DFT results

BaLa2S6 [Pmn2_1] by r2SCAN+rVV10 => magnetic moment 0.0 μB per atom
In2AlBr6 [P-4] by r2SCAN+rVV10 => magnetic moment 0.0 μB per atom
Li3Cr2VO6 [C2/m] by r2SCAN+U => magnetic moment 0.0 μB per atom
U4PuN5 [Cm] by r2SCAN meta-GGA => magnetic moment 0.0 μB per atom
KOH·2H2O [P4/nmm] by r2SCAN+rVV10 => magnetic moment 0.0 μB per atom
V4C2N [R-3m] by r2SCAN meta-GGA => magnetic moment 0.0 μB per atom
URuB [Pnma] by r2SCAN meta-GGA (remark: the magnetic order is undecided) => magnetic moment 0.6 μB per atom
ordered Li2Ba0.5Sr0.5 [F-43m] by r2SCAN meta-GGA => magnetic moment 0.0 μB per atom
CeMn3Ru4O12 [Im-3] by r2SCAN+U => magnetic moment 0.5 μB per atom
V2CO [R-3m] by r2SCAN meta-GGA => magnetic moment 0.0 μB per atom
LiPaO3 [Pmmn] by r2SCAN meta-GGA => magnetic moment 0.0 μB per atom
EuTaCrB6 [Imm2] by r2SCAN meta-GGA (remark: the magnetic order is undecided) => magnetic moment 0.0 μB per atom
Ta6GeTe2 [I4/mmm] by DFT (PBE) => magnetic moment 0.0 μB per atom
Cs2Cd6Te7 [P-3] by r2SCAN+rVV10 => magnetic moment 0.0 μB per atom
Li2IrGa [F-43m] by r2SCAN meta-GGA => magnetic moment 0.0 μB per atom
CrGeO3(OH) [Pm] by r2SCAN meta-GGA => magnetic moment 0.0 μB per atom
Li3Ag2FeCl8 [C2/m] by r2SCAN+U => magnetic moment 0.0 μB per atom
α-copper indium diselenide by HSEsol => magnetic moment 0.0 μB per atom
Fe2Ir3Al [P-3m1] by r2SCAN meta-GGA => magnetic moment 0.8 μB per atom
SbF3 [R3m] by r2SCAN+rVV10 => magnetic moment 0.0 μB per atom
TiMnFe [Cmcm] by r2SCAN meta-GGA => magnetic moment 1.1 μB per atom
MnTa3N4 [P2/c] by r2SCAN meta-GGA => magnetic moment 0.0 μB per atom
Ca2Mg15Al2 [R-3m] by r2SCAN meta-GGA => magnetic moment 0.0 μB per atom
Hf2Bi [I4/mmm] by DFT (PBE) => magnetic moment 0.0 μB per atom
Cu2MnFeS4 [I-42m] by r2SCAN meta-GGA => magnetic moment 0.1 μB per atom
Cs2CrP2 [P-1] by r2SCAN+rVV10 => magnetic moment 0.0 μB per atom
Sr2CuCrO3S [P4/nmm] by r2SCAN meta-GGA => magnetic moment 0.0 μB per atom
Ba3Fe4O9 [Cm] by r2SCAN+U => magnetic moment 0.0 μB per atom
SrNiH2O [P4/mmm] by r2SCAN meta-GGA => magnetic moment 0.0 μB per atom
Be2UN2 [P-3m1] by r2SCAN meta-GGA (remark: the magnetic order is undecided) => magnetic moment 0.4 μB per atom
KNa2TlBr4 [Imma] by r2SCAN+rVV10 => magnetic moment 0.0 μB per atom
CsAuTeO5 [Cmcm] by r2SCAN meta-GGA => magnetic moment 0.0 μB per atom